Simulation summary

PBEsol, with the gap widened to HSE06's gives orthorhombic MgZn₂O₃ in Immm (carriers: electrons) a high-frequency dielectric constant with the band gap corrected to the HSE06 value of 4.0 and a static permittivity ε_s (HSE06-corrected band gap) of 19.6.
PBEsol, with the gap widened to HSE06's gives rhombohedral BeAlPTe in R3m (carriers: electrons) a high-frequency dielectric constant with the band gap corrected to the HSE06 value of 7.2 and a static permittivity ε_s (HSE06-corrected band gap) of 8.9.